DFT results

Compound; Space group; System; Functional; Result
orthorhombic AlIn2N3; Cmc2_1, No. 36; (100)-plane biaxial strain: -2.4%; PW91; "reciprocal of the direction-averaged inverse hole effective mass 0.416 mₑ; strain energy 13.80 meV per atom; mean in-plane stress (negative in compression) -6.331 GPa"
tetragonal Sc2YN3; P4/mmm, No. 123; -; DFT-PBEsol; B0 193 GPa
orthorhombic PdIrGd2Si2; Pmc2_1, No. 26; -; PBE+U; atomic volume 19 Å3/atom
Cd2SnGeO6; R3; -; revPBE; calculated lowest direct bandgap 0.655 eV
Lu3Ho2Ni2In4; Pbam; -; DFT-PBE; "unit-cell parameter a 7.869 Å; cell length b 17.66 Å; lattice constant c 3.588 Å"
cubic TaAlCaSrO6; F-43m, No. 216; -; DFT-PBEsol; atomic volume 12 Å3/atom
LaAgZnAs2; P3m1; +5.4% shear strain between [1-100] and [0001]; DFT-PBEsol; "strain energy 0.337 meV per atom; σ_shear 0.473 GPa"
tetragonal ordered RuGe0.5Si0.5; P4/mmm, No. 123; +2% biaxial strain parallel to (110), zero out-of-plane strain; revTPSS; density of electronic states g(E) within roughly 0.2 eV on either side of the Fermi level 0.181 states/eV per atom